Computed values

According to AM05, Ti₄Rh₄Sb₃As (P4̄3m) has a calculated band gap of 0.73 eV. According to DFT (PBEsol), schneiderhöhnite (Fe₄As₅O₁₃) (remark: not the ground state; doubtful: the cell isn't fully relaxed) has an energy of formation of -1.19 eV per atom. At the MACE-MPA-0 (machine-learned potential) level, Hg₂Mg₃Se₄Te (Imm2) shows a volume of 30.0 Å³ per atom. According to HSE06 hybrid DFT, W2CrSe4Te2 (P3m1) (+1.5% biaxial strain in the (0001) plane) has a calculated band gap of 1.08 eV. At the r2SCAN0 level, CsRbSrH₄ (Cmcm) (using the CsRbCaH₄ cell parameters) shows a calculated smallest direct gap of 4.809 eV. At the SOGGA11 level, MgNiAg₄Si₂S₈ (Amm2) shows a density of states within about 0.4 eV of the Fermi level of 0.372 states/eV per atom, a spin polarisation near the Fermi level of -24.38 % and a largest spin moment on one atom of 1.091 μB. At the DFT (PBEsol) level, Fe₄Ga₅Si₃ (C2) shows a volume of 14.8 Å³ per atom. According to DFT (PBEsol), Fe3Zn (Fm-3m) has a lattice constant a of 5.707 Å, a density of 8.325 g/cm³, a mean distance to the nearest neighbour of 2.471 Å and a shortest distance from Fe to another atom of 2.471 Å. According to r2SCAN meta-GGA, NiTl₂F₆ (P3̄m1) (using the PdTl₂F₆ cell parameters) has a bulk modulus of 19 GPa. At the r2SCAN meta-GGA level, Au₄Ni₃ (Cm) (remark: doubtful: it includes the strain energy of another functional's geometry) shows an energy of formation of 0.13 eV per atom. At the r2SCAN meta-GGA level, PdPtNi4B2 (Amm2) (-0.8% biaxial strain in the (001) plane) shows a density of states within about 0.2 eV of the Fermi level of 0.610 states/eV per atom, an energy relative to the unstrained cell of 1.100 meV/atom and a mean in-plane stress, positive in tension of -2.137 GPa. At the WC level, AlMn (P4/mmm) (biaxial ε∥ = +1.2%, (001) plane) (remark: not the ground state) shows a calculated band gap of 0.00 eV. At the DFT (PBEsol) level, HfCoSi (Pnma) (biaxial ε∥ = +1.2%, (001) plane) shows a density of states within about 0.4 eV of the Fermi level of 0.686 states/eV per atom, an energy relative to the unstrained cell of 3.586 meV/atom and a mean in-plane stress, positive in tension of 3.448 GPa. According to rigid-ion Morse (force field), Mg6TiO8 (Fm-3m) has a volume of 10.3 Å³ per atom. At the DFT-LDA level, Mg₂ZnSnO₄ (C2/m) (remark: doubtful: it relaxed to a cell whose proportions differ from the given one's by over 8%) shows a mean electron mass of 0.62 electron masses. According to HSE06+D3, HfTeHI (R3m) (strained +6.75% in shear between [11̄00] and [0001]) has a calculated band gap of 2.01 eV.